DFT results

- Sr2Pd6CuAg3 [P-6m2]: MACE-MPA-0 (machine-learned potential) incompressibility 83 GPa
- Mg2Au9Zn [P4/mmm], Ga substituting for Au (site 1 of 4), 1 in 18: r2SCAN meta-GGA lattice constant a 4.134 angstrom, c-axis lattice parameter 11.95 angstrom, average bond length at the dopant site (12 nearest neighbors) 2.836 angstrom, relative change in mean atomic volume -0.408 %
- Sn8Ge3Si5 [Pm, #6], As replacing Sn (site 2 of 8), substituted fraction x = 1/16: GGA-PBEsol density of states within about 0.4 eV of the Fermi energy 0.186 states/eV per atom
- CoMnS2 [P-4m2, #115], free-standing 2D crystal, 1-layer-thick film: r²SCAN+D3(BJ) WF 4.99 eV